First-principles data

1. HgGeSb2 [I-42d]: G0W0 from HSE06 with spin-orbit coupling signed inversion gap at the G0W0 level (negative when bands are inverted) -0.90 eV, G0W0 class margin 0.14 eV, persistent inversion energy in the single-shot GW approximation -0.14 eV
2. AgIn2AsTe2 [I-4m2]: G0W0 from HSE06 with spin-orbit coupling signed inversion gap at the G0W0 level (negative when bands are inverted) 0.60 eV, G0W0 class margin 0.60 eV, persistent inversion energy in the single-shot GW approximation 0.60 eV
3. Bi2Po2S [R-3m]: G0W0 from HSE06 with spin-orbit coupling signed inversion gap at the G0W0 level (negative when bands are inverted) -1.22 eV, G0W0 class margin 0.04 eV, persistent inversion energy in the single-shot GW approximation -0.04 eV
4. BiInO2 [P63/mmc]: G0W0 from HSE06 with spin-orbit coupling signed inversion gap at the G0W0 level (negative when bands are inverted) 0.59 eV, G0W0 class margin 0.59 eV, persistent inversion energy in the single-shot GW approximation 0.59 eV